Calculated properties

| Crystal | System | Functional | Bond length from B to the ligand's O [Å] | Shortest bond length from B to hydroxide [Å] | Longest bond length from B to hydroxide [Å] |
|---|---|---|---|---|---|
| [B(HO₂)(OH)₃]⁻ dissolved in water | tetrahedral, singlet, ligand bound by 1 O, protonated at O; ligand, in any protonation state: peroxide | B3LYP-D4/C-PCM with no outer waters | 1.526 | 1.458 | 1.465 |
| B(O₂)(OH)₃²⁻ ion in water solution | tetrahedral, singlet, ligand bound by 1 O; ligand, in any protonation state: peroxide | B3LYP-D4/C-PCM with no outer waters | 1.483 | 1.467 | 1.489 |